Computed values

PdNi2Au3Sn6 intermetallic (space group P-3m1, trigonal), (10-10) face, film thickness 10.7 Å by HSE06 → mean density of states in a window of roughly ±0.2 eV centred on E_F 0.392 states/eV per atom
tantalum niobium molybdenum phosphide TaNbMo4P6 (space group P-6m2, hexagonal) by rev-vdW-DF2 → mean density of states in a window of roughly ±0.4 eV centred on E_F 0.448 states/eV per atom
Sc4Pt2Ag intermetallic (space group R-3m, rhombohedral) by SevenNet-0 (machine-learned potential) → bulk elastic modulus 92 GPa
NiCu2Sn4 intermetallic (space group C2/m, monoclinic), (010) face, film thickness 4.1 Å by HSE06 → mean density of states in a window of roughly ±0.2 eV centred on E_F 0.383 states/eV per atom